DFT results

When the La-Zn compound La7Zn in Fm-3m is calculated with SevenNet-0 (machine-learned potential), the frequency of the lowest Γ-point optical mode (negative values denote imaginary frequencies) is -56.77 cm^-1.
When Ba2La2AgAuSe2Te4 in Amm2 is calculated with PET-OMAD-S (machine-learned potential), the E_form is -1.36 eV per atom.